We ran LDA on MgZrIrAl [F-43m] and found that its stiffness matrix element C44 is 105.2 GPa, its isotropic Poisson ratio (VRH) is 0.316, its isotropic aggregate VP is 5.338 km s⁻¹, its vt (polycrystal) is 2.771 km s⁻¹ and its θD from the mean sound velocity is 366.2 K.

When TaCoIrAl intermetallic [No. 47] (in the unit cell of TaRuIrAl) is calculated with PBEsol, the nearest-neighbor distance averaged over all atoms is 2.663 Å and the average of the 12 shortest interatomic distances from the Co site is 2.770 Å.

We ran HSE06 on strontium oxide (SrO2) [No. 63] (biaxial ε∥ = +2%, (001) plane) and found that its computed Eg is 4.30 eV.

When zinc vanadium oxide (ZnV2O6) [No. 38] (biaxial ε∥ = +1%, (001) plane) is calculated with EV93, the mean high-frequency relative permittivity is 3.931 and the zero-frequency electronic refractive index (directional average) is 1.983.

When In3GaSe3S [No. 8] (under uniaxial strain of +0.5% in the [001] direction) is calculated with PBEsol+D3(BJ), the computed Eg is 0.47 eV.

When yttrium scandium indium nitride (YSc2In2N5) [No. 166] is calculated with HSE06, the computed minimum direct band gap is 3.008 eV.

When Sn2PtS3Se3 [P3m1] (at 2 GPa) is calculated with r²SCAN+D3(BJ), the atomic volume is 21.7 Å3/atom.

We ran optB88-vdW on LaTlSeTe [R3m] and found that its atomic volume is 35.1 Å3/atom.

We ran PET-OMat-S+D3(BJ) (machine-learned potential) on scandium tantalum oxide (ScTaO4) [No. 15] (under biaxial strain of -3.6% in the (001) plane, other dimensions fixed) (remark: without LO-TO splitting) and found that its highest-frequency Γ mode without LO–TO splitting is 856 cm-1.

We ran rVV10 on La2Pt2IBr [C2/m] and found that its atomic volume is 31.9 Å3/atom.

We ran BEEF-vdW on ruthenium boride (RuB) [No. 109] and found that its atomic volume is 10.3 Å3/atom.

When Na2YScSeS3 [No. 6] is calculated with PBEsol, the ε(0) is 15.5.

We ran r²SCAN+rVV10 on Bi4Te4SeS [P2/m] (on the lattice of Sn4Te4SeS) and found that its nearest-neighbor distance averaged over all atoms is 2.965 Å and its average of the 6 shortest interatomic distances from the Bi site is 2.986 Å.

We ran WC on MoInZn2 intermetallic [No. 123] (remark: doubtful) and found that its Fermi-surface average of vF is 5.771 10⁵ m/s.

We ran MACE-MPA-0 (machine-learned potential) on barium iron cobalt phosphide (BaFeCoP2) [No. 119] and found that its bulk modulus is 95 GPa.

When V3Co [Pm-3n] is calculated with mBEEF (remark: doubtful: the average over energy may be far from the value at the Fermi level itself, and can even change the other way), the DOS within ~0.2 eV of EF is 0.682 states/eV per atom.

We ran r2SCAN on HgGa4Bi4Te [R3m] and found that its softest optical mode frequency at q = 0 (negative if unstable) is 19.32 cm-1.

We ran PBEsol on Zr2SnC MAX phase [P63/mmc] and found that its DOS within ~0.2 eV of EF is 0.393 states/eV per atom.

We ran vdW-DF-cx on HfTiAg intermetallic [No. 129] (remark: doubtful: it includes the strain energy of another functional's geometry) and found that its heat of formation is -0.09 eV/atom.

When Ta2V4C3N3 [No. 156] is calculated with PBEsol, the DOS within ~0.4 eV of EF is 0.524 states/eV per atom, the GH is 151.1 GPa, the Young's modulus E in the Hill approximation is 393.0 GPa, the stiffness matrix element C11 is 584.5 GPa, the stiffness matrix element C12 is 195.9 GPa and the stiffness matrix element C13 is 188.9 GPa.

We ran r²SCAN+D4 on Ba2BiSbO5 [No. 4] and found that its electron band mass is 0.60 m_0.

When epsilon-Fe2N-type W2C is calculated with r2SCAN, the length of lattice vector a is 5.230 Å, the unit cell dimension c is 4.737 Å, the ρ is 16.86 g cm⁻³ and the nearest-neighbor distance averaged over all atoms is 2.101 Å. Experiment gives W2C (P-31m) a = 5.184, c = 4.721 Å (ε-Fe2N type, powder, quenched from 2370-2670 K, neutron diffraction). Experiment gives W2C (hexagonal) a density of 17.3 g/cm³ (theoretical (fully dense), approximate).

We ran r²SCAN+SOC on InB4NAs4 [No. 160] and found that its atomic volume is 14.2 Å3/atom.

When β-CoAl (biaxial ε∥ = +2%, (111) plane) is calculated with AM05, the softest optical mode frequency at q = 0 (negative if unstable) is 313.9 cm-1.